ThCrS3 (thorium chromium sulfide) (#62), (100) slab, film 14.2 angstroms in thickness
functional: hybrid DFT (HSE06)
remark: not the ground state
largest local magnetic moment (spin contribution): 3.381 μ_B

In2HfO5 (indium hafnium oxide), (001) slab, ≈11-Å-thick layer with the outermost In substituted by V, indices in the ordered crystal's lattice basis
functional: hybrid DFT (HSE06)
largest local magnetic moment (spin contribution): 1.833 μ_B

Fe2O7P2(010) (#12), film 12.0 angstroms in thickness
functional: optB88-vdW
largest local magnetic moment (spin contribution): 3.658 μ_B

NaBiTi2O6 (sodium bismuth titanium oxide) (#146), point defect v_Na⁰, periodic cell with 40 atoms
functional: DFT (r2SCAN)
largest local magnetic moment (spin contribution): 0.170 μ_B

NaRuBi2O6 (P21/c), (001) surface, 12.0 Å film
functional: HISS
remark: not the ground state
largest local magnetic moment (spin contribution): 1.921 μ_B

B2 CoSc, point defect Ir_Co, substitution level 1/16
functional: DFT (r2SCAN)
largest local magnetic moment (spin contribution): 1.077 μ_B

B3KO6Zn (#2), point defect Bi_Zn, substitution level 1/4
functional: hybrid DFT (HSE06)
remark: doubtful: two programs disagree under PBEsol
largest local magnetic moment (spin contribution): 0.177 μ_B

Mg16PSe15 (#44)
functional: r2SCAN+D3(BJ)
largest local magnetic moment (spin contribution): 0.326 μ_B

Pd-Ni compound Pd3Ni (#194), (0001) slab, film 6.6 angstroms in thickness
functional: DFT (r2SCAN)
largest local magnetic moment (spin contribution): 1.217 μ_B

Sc3Ga3Al2N8 (scandium gallium aluminum nitride) (#81), point defect v_N⁰ (next to 1 Al, 2 Ga and 1 Sc), periodic cell with 32 atoms
functional: DFT (r2SCAN)
largest local magnetic moment (spin contribution): 0.108 μ_B

CdCoC2O6 (R-3)
functional: DFT (r2SCAN)
largest local magnetic moment (spin contribution): 2.668 μ_B

CrF5 (chromium fluoride) (#57)
functional: r2SCAN+rVV10
largest local magnetic moment (spin contribution): 0.880 μ_B

LaMoO4 (lanthanum molybdenum oxide) (#141)
functional: HISS
largest local magnetic moment (spin contribution): 0.547 μ_B

Sc2Mn2Ga2C (C2/m), (100) surface, 13.0 Å film
functional: r2SCAN+rVV10
largest local magnetic moment (spin contribution): 3.673 μ_B

wolframite-type ScTaO4 (P2/c), Re substituting for Ta, 1 in 4
functional: mTASK
remark: doubtful: differences from other cells or methods may come from unequal k-meshes, smearings or other settings
largest local magnetic moment (spin contribution): 1.816 μ_B

Ba2CrFO3(100) (#129), film 3.9 angstroms in thickness
functional: hybrid DFT (HSE06)
largest local magnetic moment (spin contribution): 2.451 μ_B